Computed values

According to r2SCAN+rVV10, initially bare diamond(100), with symmetric dimers (2×1), after adsorbing 11.9 F per nm² (1.01 nm² cell) (remark: from a provisional projection; r2SCAN+rVV10's magnetism here may be an artefact) has a ⟨ICOHP⟩ of F–C bonds, added F bound to 1 C of -12.86 eV and a mean ICOBI per F–C bond, added F with 1 C neighbours of 0.92.